Simulation summary

## tetragonal (P42/nmc) ZrO2, clamped to the polar phase's (001) plane at -3% biaxial strain, in its own lowest orientation
r²SCAN+rVV10 results
average transverse effective charge Z*$_T$ of Zr: 5.46 e
average transverse effective charge Z*$_T$ of O: -2.73 e